1. OH-terminated SiO2(101) (α-cristobalite, single silanols, 4.9 OH nm⁻²), etch step (*O)3Si(SH) + H2O(g) → (*O)2Si(OH)(SH) + *OH (H2O breaking the Si-O back bond), in-plane cell area of 1.63 nm²: r2SCAN+rVV10 (remark: charges from the smooth valence density) net Bader charge on the atoms originating from the gas at the transition state -0.07 e, total Bader charge Q of the gas-derived atoms in the adsorbed-product structure -0.07 e
2. a-InGaZnO4, O atom (bonded to 1 In and 2 Ga; 3.46 Å from the defect) at interstitial H (charge -1; as H on metal; nearest metals Zn at 1.7 Å, Ga at 1.9 Å, In at 3.0 Å, In at 3.3 Å and Zn at 3.4 Å): DFT-r2SCAN (remark: not checked against measurements; a learned potential made the glass; usually not the lowest form at this charge; without the cell's charged background, about 0.2 eV higher per unit of positive charge; with the core hole its sign may differ) O 1s XPS binding energy shift (initial-state approximation) referenced to the mean of all O sites in the defect-free film -0.24 eV, initial-state chemical shift of the O 1s XPS binding energy from the same atom's defect-free value 0.04 eV